r²SCAN predicts that hexagonal Sr3AsP2 (#189) has an electron-phonon coupling λ with 0.1 holes per atom in r2SCAN of 0.28, a logarithmic mean energy of the phonons that couple with 0.1 holes per atom in r2SCAN of 13.3 meV, a superconducting temperature by anisotropic theory with 0.1 holes per atom in r2SCAN of 0.0 K and a superconducting temperature with 0.1 holes per atom in r2SCAN of 0.0 K.